formula, case, functional, remark, result
clean (110) facet of W, "reaction Si(OH)(OtBu)3 → Si(OH)(OtBu)2* + OtBu* (Si(OH)(OtBu)3 = tris(tert-butoxy)(hydroxy)silane), 1.13 nm² supercell, gas pressure 10 Pa", transition-state theory on r2SCAN+rVV10, this method missed its lab check on sticking probabilities; crowded by its periodic images; the adsorbed molecule has a nearly broken bond; with estimated vibrations, "log10(net TOF / s⁻¹) at 150 °C, without competing reactions 4.2; log10(net TOF / s⁻¹) at 250 °C, without competing reactions 4.2; log10(net TOF / s⁻¹) at 350 °C, without competing reactions 4.1; log10(net TOF / s⁻¹) at 450 °C, without competing reactions 4.1"
clean (0001) facet of Ru, "reaction Ru(dmbd)(CO)3 → C9H9O3Ru* + H* (by C-H scission; Ru(dmbd)(CO)3 = tricarbonyl(2,3-dimethylbutadiene)ruthenium) at a full inhibitor layer of 3-hexyne (bound by hexyne → C6H9* + ½ H2; 3.2 per nm²), 1.57 nm² supercell, gas pressure 10 Pa", transition-state theory on rev-vdW-DF2//r2SCAN+rVV10, "not checked against measurements; a product has no bond to the surface, and might desorb; assumes that the H is carried off; the inhibitors move aside, over an unknown barrier; with estimated vibrations", "log10(net TOF / s⁻¹) at 150 °C, without competing reactions -24.5; log10(net TOF / s⁻¹) at 250 °C, without competing reactions -20.4; log10(net TOF / s⁻¹) at 350 °C, without competing reactions -17.5"
amorphous Al2O3 with 7.2×10¹⁴ OH/cm², "reaction [C4H10O3P]* + Mo(cht)(CO)3 → [C4H10O3P]Mo(cht)(CO)2* + CO (Mo(cht)(CO)3 = tricarbonyl(cycloheptatriene)molybdenum) at a full inhibitor layer of butylphosphonic acid (bound by BuPO3H2 + OH* → PC4H10O3* + H2O; 5.4 per nm²), 1.11 nm² supercell, gas pressure 10 Pa", transition-state theory on r2SCAN+rVV10, "not checked against measurements; a higher saddle may lie on the way; from a constrained structure, not a true saddle; one patch of a glass that a learned potential made; the reference layer relaxed to a lower form; the slab has a lower form; with estimated vibrations", "log10(net TOF / s⁻¹) at 150 °C, without competing reactions -28.4; log10(net TOF / s⁻¹) at 250 °C, without competing reactions -23.4; log10(net TOF / s⁻¹) at 350 °C, without competing reactions -20.0"
clean (111) facet of Cu, "reaction [CH3S]* + Hf(NMe2)4 → NMe2* + [CH3S]Hf(NMe2)3 (Hf(NMe2)4 = tetrakis(dimethylamido)hafnium) at a full inhibitor layer of methanethiol (bound by MeSH → CH3S* + ½ H2; 6.1 per nm²), less one molecule per cell,, 1.48 nm² supercell, gas pressure 10 Pa", transition-state theory on rev-vdW-DF2//r2SCAN+rVV10, not checked against measurements; with estimated vibrations, "log10(net TOF / s⁻¹) at 150 °C, without competing reactions -10.4; log10(net TOF / s⁻¹) at 250 °C, without competing reactions -9.4; log10(net TOF / s⁻¹) at 350 °C, without competing reactions -8.7"
"hydroxylated (-111) surface of monoclinic ZrO2, with 4.5 bridging OH groups per nm²", "reaction [C4H10O3P]H* + Ru(EtCp)2 → [C4H10O3P]Ru(EtCp)* + EtCpH (Ru(EtCp)2 = bis(ethylcyclopentadienyl)ruthenium) at a full inhibitor layer of butylphosphonic acid (bound by BuPO3H2 + OH* → PC4H10O3* + H2O; 4.5 per nm²), less one molecule per cell,, 1.33 nm² supercell, gas pressure 10 Pa", transition-state theory on optB88-vdW//r2SCAN+rVV10, "not checked against measurements; from a constrained structure, not a true saddle; the reference layer relaxed to a lower form; with estimated vibrations", "log10(net TOF / s⁻¹) at 150 °C, without competing reactions -20.9; log10(net TOF / s⁻¹) at 250 °C, without competing reactions -17.0; log10(net TOF / s⁻¹) at 350 °C, without competing reactions -14.6"
"amorphous SiO2 with 4.1 OH per nm², carrying the product of Ru(chd)(CO)3 → Ru(chd)(CO)2* + CO", "reaction Ru(chd)(CO)2* + H2 → Ru(chd)(CO)(H2)* + CO (with the co-reactant's H-H bond parted), 1.45 nm² supercell, gas pressure 10 Pa", transition-state theory on HSE06-D3(BJ)//r2SCAN+rVV10, not checked against measurements; a higher saddle may lie on the way; one patch of a glass that a learned potential made; the precursor's own reaction is doubtful; the slab has a lower form, "log10(net TOF / s⁻¹) at 150 °C, without competing reactions -13.2; log10(net TOF / s⁻¹) at 250 °C, without competing reactions -10.1; log10(net TOF / s⁻¹) at 350 °C, without competing reactions -7.9; log10(net TOF / s⁻¹) at 450 °C, without competing reactions -6.4"
amorphous Ta2O5 with 4.7×10¹⁴ OH/cm², "reaction MoOCl4 → MoOCl3* + Cl* (with one of the surface's O pulled off it and onto the Mo), 1.27 nm² supercell, gas pressure 10 Pa", transition-state theory on optB88-vdW//r2SCAN+rVV10, "r2SCAN+rVV10 missed its lab check on sticking probabilities; a lower path may exist; includes a surface proton's move; one patch of a glass that a learned potential made; other bonds change too; the product can fall back, so it assumes a further step that takes 1 s; the slab has a lower form; with estimated vibrations", "log10(net TOF / s⁻¹) at 150 °C, without competing reactions 1.8; log10(net TOF / s⁻¹) at 250 °C, without competing reactions 1.3; log10(net TOF / s⁻¹) at 350 °C, without competing reactions 0.0; log10(net TOF / s⁻¹) at 450 °C, without competing reactions -1.9"
"amorphous HfO2 with 6.7 OH per nm², carrying the product of O-H* + MoO2Cl2 → O-MoO2Cl* + HCl", "reaction MoO2Cl* + H2 → MoHOCl(OH)*, 1.19 nm² cell, gas at 10 Pa", transition-state theory on HSE06-D3(BJ)//r2SCAN+rVV10, "not checked against measurements; a lower path may exist; one patch of a glass that a learned potential made; the product can fall back, so it assumes a further step that takes 1 s; with estimated vibrations", "log10(net TOF / s⁻¹) at 150 °C, without competing reactions -15.2; log10(net TOF / s⁻¹) at 250 °C, without competing reactions -14.5; log10(net TOF / s⁻¹) at 350 °C, without competing reactions -14.1; log10(net TOF / s⁻¹) at 450 °C, without competing reactions -13.8"
"NH2/NH-terminated amorphous Si3N4 (4.3 NH2/nm², 4.3 NH/nm²)", "reaction N-H* + Hf(MeCp)2Me(OMe) → N-Hf(MeCp)2Me* + MeOH (Hf(MeCp)2Me(OMe) = methoxo(methyl)bis(methylcyclopentadienyl)hafnium) at a full inhibitor layer of acetylacetone (enol) (bound by Hacac + NH2* → C5H7O2* + NH3; 3.4 per nm²), less one molecule per cell,, 1.16 nm² supercell, gas pressure 10 Pa", transition-state theory on HSE06-D3(BJ)//r2SCAN+rVV10, not checked against measurements; a higher saddle may lie on the way; a spectator ligand has slipped on or left its metal; its edge-sharing tetrahedra may be unusually reactive; one patch of a glass that a learned potential made; the slab has a lower form; with estimated vibrations, "log10(net TOF / s⁻¹) at 150 °C, without competing reactions -36.5; log10(net TOF / s⁻¹) at 250 °C, without competing reactions -30.5; log10(net TOF / s⁻¹) at 350 °C, without competing reactions -26.4"
clean (110) facet of Mo, "reaction SiMe3(NHSiMe3) → hmds* + H* (by N-H scission; SiMe3(NHSiMe3) = hexamethyldisilazane), 1.12 nm² supercell, gas pressure 10 Pa", transition-state theory on r2SCAN+rVV10, this method missed its lab check on sticking probabilities; assumes that the H is carried off; with estimated vibrations, "log10(net TOF / s⁻¹) at 150 °C, without competing reactions 2.7; log10(net TOF / s⁻¹) at 250 °C, without competing reactions 1.8; log10(net TOF / s⁻¹) at 350 °C, without competing reactions 1.2; log10(net TOF / s⁻¹) at 450 °C, without competing reactions 0.8"
clean TiN(100), "reaction [C6H6N]* + Ru(EtCp)2 → EtCp* + [C6H6N]Ru(EtCp)* (Ru(EtCp)2 = bis(ethylcyclopentadienyl)ruthenium) at a full inhibitor layer of aniline (bound by aniline → C6H6N* + ½ H2; 4.5 per nm²), less one molecule per cell,, 1.78 nm² supercell, gas pressure 10 Pa", transition-state theory on rev-vdW-DF2//r2SCAN+rVV10, "not checked against measurements; a lower path may exist; from a constrained structure, not a true saddle; its electronic state is in doubt; the final products' energy is unknown; with estimated vibrations", "log10(net TOF / s⁻¹) at 150 °C, without competing reactions -53.4; log10(net TOF / s⁻¹) at 250 °C, without competing reactions -43.4; log10(net TOF / s⁻¹) at 350 °C, without competing reactions -36.5"
bare C54-TiSi2(001), "reaction Hf(NMe2)4 → C8H23HfN4* + H* (by C-H scission; Hf(NMe2)4 = tetrakis(dimethylamido)hafnium) at a full inhibitor layer of butanethiol (bound by BuSH → C4H9S* + H*; 5.1 per nm²), less one molecule per cell,, 1.57 nm² cell, gas at 10 Pa", transition-state theory on rev-vdW-DF2//r2SCAN+rVV10, "not checked against measurements; a product has no bond to the surface, and might desorb; an unconfirmed saddle; assumes that the H is carried off; the slab has a lower form; with estimated vibrations", "log10(net TOF / s⁻¹) at 150 °C, without competing reactions -26.9; log10(net TOF / s⁻¹) at 250 °C, without competing reactions -23.2; log10(net TOF / s⁻¹) at 350 °C, without competing reactions -20.6"